Calculated properties

We ran r2SCAN on substitutional Cu on Si sites at the (114)[1-10] symmetric tilt grain boundary of C11b-MoSi2 (solute swapped for a Si atom 1.6 Å from the plane of the boundary, one per 0.81 nm² of boundary area) (remark: not checked against measurements) and found that its energy of the segregated solute minus that of the solute on a substitutional site in bulk MoSi2 is -0.69 eV.